Calculations on a fluorine–calcium defect pair (F_O–Ca_Hf) in monoclinic HfO2 (P21/c, no. 14) (charge -1, on the O site with 3 Hf at 2.04 to 2.14 Å, atom: Hf with 6 O at 2.03 to 2.22 Å and 1 F at 2.09 Å, 2.1 Å from the defect) with r²SCAN yield a net Bader charge on Hf in the ground state of 2.65 e and a change in Hf Bader charge relative to the perfect crystal of 0.00 e.